## hexagonal Nb$_{3}$Te$_{4}$(10$\bar{1}$0) grown on monoclinic InGa$_{3}$N$_{4}$(010) [wurtzite (11-20)]
r²SCAN+rVV10 results
remark: this method failed a lab check: work of separation
W$_{sep}$: 1.26 J/m2